Calculated properties

## Rb₂Zn₃GeAs₄ (C222)
DFT-r2SCAN results
average volume per atom: 25 Å^3/atom

## La₃CoGe₃ (C2/m)
DFT-r2SCAN results
average volume per atom: 24 Å^3/atom

## Sr₂OsH₆ (Fm3̄m)
DFT-r2SCAN results
average volume per atom: 12 Å^3/atom

## Pb₇In₁₆ZrO₄₀ (Fmm2)
DFT-r2SCAN results
average volume per atom: 15 Å^3/atom